Simulation summary

Within transition-state theory on r2SCAN+rVV10, the reaction [C2H5O]* + Ru(tmm)(CO)3 → [C2H5O]Ru(tmm)(CO)2* + CO (Ru(tmm)(CO)3 = tricarbonyl(trimethylenemethane)ruthenium) at a full inhibitor layer of ethanol (bound by EtOH → C2H5O* + ½ H2; 6.7 per nm²) on bare W(110) (1.48 nm² cell, gas at 10 Pa) (remark: not checked against measurements; from a constrained structure, not a true saddle; the final products' energy is unknown; with estimated vibrations) is found to have a log10 of the net turnover frequency in s⁻¹ at 150 °C, neglecting competing reactions of -60.9, a log10 of the net turnover frequency in s⁻¹ at 250 °C, neglecting competing reactions of -49.9 and a log10 of the net turnover frequency in s⁻¹ at 350 °C, neglecting competing reactions of -42.4.

Within transition-state theory on r2SCAN+rVV10, HfCl4 adsorbed on a full inhibitor layer of aniline (bound by aniline → C6H6N* + ½ H2; 4.5 per nm²), less one molecule per cell, on pristine (100) surface of TiN (1.78 nm² periodic slab model) (remark: not checked against measurements; with estimated vibrations) is found to have a lg(A/s⁻¹) for desorption of the undissociated molecule, T = 250 °C of 18.0, a log10 of the molecular desorption rate constant in s⁻¹ at 150 °C of 9.9, a log10 of the molecular desorption rate constant in s⁻¹ at 250 °C of 11.5 and a log10 of the molecular desorption rate constant in s⁻¹ at 350 °C of 12.5.